Computed values

r²SCAN+rVV10 gives Sr6NiIr [C2/m] an energy of exfoliation of 40.2 meV/Å^2, an energy per atom required to isolate a layer from the bulk of 258 meV per atom, a monolayer density of states at the Fermi level of 0.33 per eV per atom, a work function W of the 2D sheet of 2.49 eV and a layer thickness between outermost atomic planes of 3.90 Å. r²SCAN+rVV10 gives F₁₂HgSb₂ [P-1] an energy of exfoliation of 17.0 meV/Å^2, an energy per atom required to isolate a layer from the bulk of 29 meV per atom and a single-layer ionisation potential of 11.05 eV. r²SCAN+rVV10 gives Na2H4TeO6 [C2/c] an energy of exfoliation of 58.6 meV/Å^2, an energy per atom required to isolate a layer from the bulk of 132 meV per atom and an exfoliation energy E_exf with the layer frozen at its bulk geometry of 79.8 meV/Å^2. r²SCAN+rVV10 predicts that C₃₀H₂₈Co₂N₆O₁₀ [P-1] has an energy of exfoliation of 21.6 meV/Å^2, an energy per atom required to isolate a layer from the bulk of 41 meV per atom, an exfoliation energy E_exf with the layer frozen at its bulk geometry of 26.9 meV/Å^2 and a single-layer ionisation potential of 4.37 eV. r²SCAN+rVV10 predicts that KH7C3O3 [C2/m] has an energy of exfoliation of 12.4 meV/Å^2, an energy per atom required to isolate a layer from the bulk of 12 meV per atom, a single-layer ionisation potential of 5.04 eV and a χ (monolayer) of 0.64 eV. r²SCAN+rVV10 gives CuF₁₂Ta₂ [P-1] an energy of exfoliation of 17.7 meV/Å^2, an energy per atom required to isolate a layer from the bulk of 28 meV per atom and a single-layer ionisation potential of 8.37 eV. r²SCAN+rVV10 gives Ag2OsBr6 [R-3] an energy of exfoliation of 15.9 meV/Å^2, an energy per atom required to isolate a layer from the bulk of 72 meV per atom and a single-layer ionisation potential of 6.14 eV. r²SCAN+rVV10 gives S₃SbSc [P2₁/m] an energy of exfoliation of 16.2 meV/Å^2, an energy per atom required to isolate a layer from the bulk of 41 meV per atom and an exfoliation energy E_exf referenced to a more stable stacking sequence of 16.4 meV/Å^2. r²SCAN+rVV10 predicts that BaPd₂Sr₃ [C2/m] has an energy of exfoliation of 48.9 meV/Å^2, an energy per atom required to isolate a layer from the bulk of 238 meV per atom, a monolayer density of states at the Fermi level of 0.72 per eV per atom, a work function W of the 2D sheet of 2.83 eV and a layer thickness between outermost atomic planes of 4.98 Å. r²SCAN+rVV10 predicts that H₂S₂Sr [P-3m1] has an energy of exfoliation of 14.3 meV/Å^2, an energy per atom required to isolate a layer from the bulk of 53 meV per atom, a single-layer ionisation potential of 5.51 eV and a χ (monolayer) of 0.98 eV. r²SCAN+rVV10 gives Mn2TaSe6 [C2/m] an energy of exfoliation of 22.0 meV/Å^2, an energy per atom required to isolate a layer from the bulk of 81 meV per atom, a monolayer density of states at the Fermi level of 0.29 per eV per atom, a valence–conduction band overlap in the monolayer of 0.52 eV and a work function W of the 2D sheet of 5.17 eV. r²SCAN+rVV10 predicts that Zr3NbTe8 [R-3m] has an energy of exfoliation of 19.7 meV/Å^2, an energy per atom required to isolate a layer from the bulk of 86 meV per atom, an exfoliation energy E_exf referenced to a more stable stacking sequence of 23.1 meV/Å^2, a monolayer density of states at the Fermi level of 0.44 per eV per atom and a work function W of the 2D sheet of 4.90 eV. r²SCAN+rVV10 gives Li2Nb4O11 [C2/m] an energy of exfoliation of 21.6 meV/Å^2, an energy per atom required to isolate a layer from the bulk of 38 meV per atom, an exfoliation energy E_exf with the layer frozen at its bulk geometry of 41.2 meV/Å^2 and a single-layer ionisation potential of 7.12 eV. r²SCAN+rVV10 gives CuNiSr₂ [P6₃/mmc] an energy of exfoliation of 47.4 meV/Å^2, an energy per atom required to isolate a layer from the bulk of 178 meV per atom, an exfoliation energy E_exf referenced to a more stable stacking sequence of 47.7 meV/Å^2, a monolayer density of states at the Fermi level of 0.66 per eV per atom and a work function W of the 2D sheet of 2.84 eV. r²SCAN+rVV10 predicts that Br₈Mg₃Pb [R-3m] has an energy of exfoliation of 11.0 meV/Å^2, an energy per atom required to isolate a layer from the bulk of 51 meV per atom and a single-layer ionisation potential of 6.75 eV. r²SCAN+rVV10 gives SiTe [Cmc2₁] an energy of exfoliation of 19.1 meV/Å^2, an energy per atom required to isolate a layer from the bulk of 74 meV per atom, a single-layer ionisation potential of 4.64 eV and a χ (monolayer) of 3.90 eV. r²SCAN+rVV10 predicts that GeTe₄Ti [Cmc2₁] has an energy of exfoliation of 23.0 meV/Å^2, an energy per atom required to isolate a layer from the bulk of 81 meV per atom, a single-layer ionisation potential of 4.79 eV and a χ (monolayer) of 4.15 eV. r²SCAN+rVV10 gives As₃ClO₆Pb₂ [Pnma] an energy of exfoliation of 27.6 meV/Å^2, an energy per atom required to isolate a layer from the bulk of 50 meV per atom and a single-layer ionisation potential of 6.47 eV. r²SCAN+rVV10 gives MgGa2Se2S2 [R-3m] an energy of exfoliation of 15.6 meV/Å^2, an energy per atom required to isolate a layer from the bulk of 28 meV per atom, a single-layer ionisation potential of 5.82 eV, a χ (monolayer) of 3.75 eV and a layer thickness between outermost atomic planes of 9.23 Å. r²SCAN+rVV10 predicts that Ca₆CuN [C2/m] has an energy of exfoliation of 65.7 meV/Å^2, an energy per atom required to isolate a layer from the bulk of 351 meV per atom, a monolayer density of states at the Fermi level of 0.49 per eV per atom, a work function W of the 2D sheet of 2.96 eV and a single-layer total magnetization of 1.4 μB per formula unit. r²SCAN+rVV10 predicts that BiSe₃Si [R-3] has an energy of exfoliation of 15.6 meV/Å^2, an energy per atom required to isolate a layer from the bulk of 63 meV per atom and a single-layer ionisation potential of 5.99 eV. r²SCAN+rVV10 gives BaCoSi [P4/nmm] an energy of exfoliation of 41.4 meV/Å^2, an energy per atom required to isolate a layer from the bulk of 106 meV per atom, a monolayer density of states at the Fermi level of 0.63 per eV per atom, a work function W of the 2D sheet of 2.73 eV and a single-layer total magnetization of 0.49 μB per formula unit. r²SCAN+rVV10 gives H5As3O10 [P-1] an energy of exfoliation of 35.0 meV/Å^2, an energy per atom required to isolate a layer from the bulk of 64 meV per atom, an exfoliation energy E_exf with the layer frozen at its bulk geometry of 56.4 meV/Å^2, a single-layer ionisation potential of 8.03 eV and a χ (monolayer) of 3.52 eV. r²SCAN+rVV10 gives C₂₂H₂₂CoN₄O₆ [P-1] an energy of exfoliation of 15.7 meV/Å^2, an energy per atom required to isolate a layer from the bulk of 33 meV per atom, a single-layer ionisation potential of 4.57 eV, a χ (monolayer) of 3.27 eV and a single-layer total magnetization of 3 μB per formula unit.